Computed values

Ga on the Zn site (Ga_Zn) (site 5 of 5) in Mg3S5Te3Zn5 (P3m1, trigonal) (1-in-15 replacement) was studied in WC (remark: doubtful: the moment doesn't fit the electron count, so bands are partly filled on this k-mesh), where its net spin magnetic moment per cell equals 0.870 μB and its max. atomic spin moment ms equals 0.201 μB.
Within DFT (r2SCAN), neutral antisite Bi on the Te sublattice (Bi_Te) (next to 1 Bi, 1 Ge and 2 Sb) in BiGeSbTe4 (P2, monoclinic) (28-atom supercell) is found to have a mean outward displacement of first-shell atoms from the defect site of -0.068 angstrom and a maximum host-atom displacement of 0.304 angstrom.